Simulation summary

Q: What does DD-r²SCAN give for the H-Ca pair (Hᵢ–Ca_Hf) in baddeleyite-type HfO₂ (total spin moment of 0 μB in the +1 charge state and 1 μB in the 0 charge state, with a metastable structure in the 0 charge state) (remark: one charge is never the lowest (negative U); such values missed their lab check)?
A: The relaxation energy (charge 0, from the geometry of charge +1) is 4.56 eV.